Sn3Se2O4 (C2) by GGA-PBE → mean distance between the Sn site and its first-shell neighbors 1.972 angstrom
SnC (Cm) by GGA-PBE → mean distance between the Sn site and its first-shell neighbors 2.457 angstrom
Ti3Sn3S2O2 (C2) by GGA-PBE → mean distance between the Sn site and its first-shell neighbors 2.905 angstrom
Sn7C (Amm2) by r²SCAN (remark: doubtful: the result may have an error that comes from the set-up or the analysis) → mean distance between the Sn site and its first-shell neighbors 2.734 angstrom